r2SCAN gives ZnHf₆N₃ in P2₁/m, no. 11 an E_form of -1.2 eV per atom. r²SCAN+U+rVV10 predicts that Cs₂LiCu₂Br₆ in C2/m, no. 12 has an E_form of -1.3 eV per atom. r²SCAN+rVV10 gives InRuF₆ in C2/m, no. 12 an E_form of -2.3 eV per atom. r2SCAN predicts that CaRuSi in P4/nmm, no. 129 has an E_form of -0.7 eV per atom. r²SCAN+U gives FeIrO₄ in P2/c, no. 13 an E_form of -1.2 eV per atom. r²SCAN+U+rVV10 predicts that MnSn₃Br₆Cl₂ in C2/m, no. 12 has an E_form of -1.0 eV per atom. r2SCAN gives Hf₂NbB₆ in P6/mmm, no. 191 an E_form of -1.0 eV per atom. r2SCAN predicts that Li₂AgRhCl₆ in R3, no. 146 has an E_form of -1.3 eV per atom.